DFT results

Task: estimate the HLE17 result for a neutral missing Pt atom (VPt) in Ti3PtC2 [#194] (cell size N_atoms = 48).
Answer: density of states within about 0.4 eV of the Fermi level 0.658 states/eV per atom

Q: What does SG4 give for a substitutional Mg impurity at the Zn site (MgZn) (next to 6 Cu and 8 Zn) in Cu4Zn3 [#139] (1 in every 15 substituted)?
A: The density of states within about 0.4 eV of the Fermi level is 0.266 states/eV per atom.

Q: What does BEEF-vdW give for Ti5Co3Al2 [#123] (remark: doubtful: it includes the strain energy of another functional's geometry)?
A: The formation energy is -0.36 eV per atom.

Task: estimate the RS-DDH result for a substitutional Zn impurity at the Tl site (ZnTl) in TlTaF6 [#148] (1 in every 4 substituted) (remark: doubtful).
Answer: calculated widest gap near the Fermi level 4.197 eV